Computed values

According to transition-state theory on HSE06-D3(BJ)//r2SCAN+rVV10, the reaction SiH3CH3(g) → SiH2CH3* + H* (dissociative adsorption) at two neighbouring rebonded atoms at a step's foot (bare Si and bare Si) on clean stepped Si(001)-2×1 with rebonded SB steps (4.73 nm² surface cell) (remark: r2SCAN+rVV10 missed its lab check on barriers; the steps were kept buckled, though a level form with spins is lower in some methods) has a common logarithm of the barrier-crossing frequency per free site, in s⁻¹, from the gas at 1 Torr and 600 °C of 4.5, a common logarithm of the barrier-crossing frequency per free site, in s⁻¹, from the gas at 1 Torr and 800 °C of 4.1 and a common logarithm of the barrier-crossing frequency per free site, in s⁻¹, from the gas at 1 Torr and 1000 °C of 3.9.

At the transition-state theory on rev-vdW-DF2//r2SCAN+rVV10 level, the etch step (*O)3Si(OH) + HCl(g) → (*O)2SiCl(OH) + *OH (HCl breaking the Si-O back bond) on α-cristobalite SiO2(101) with 4.9 single silanols per nm² (1.63 nm² cell) (remark: r2SCAN+rVV10 missed its lab check on barriers) shows a log10 of the gas-surface reaction rate per open site in s⁻¹ at 1 Torr and 25 °C, gas phase as the initial state of -16.3, a log10 of the gas-surface reaction rate per open site in s⁻¹ at 1 Torr and 250 °C, gas phase as the initial state of -8.6, a log10 of the gas-surface reaction rate per open site in s⁻¹ at 1 Torr and 600 °C, gas phase as the initial state of -4.4, a log10(k/s⁻¹) from the adsorbed state at 25 °C of -12.2, a log10(k/s⁻¹) from the adsorbed state at 250 °C of -1.9 and a log10(k/s⁻¹) from the adsorbed state at 600 °C of 3.6.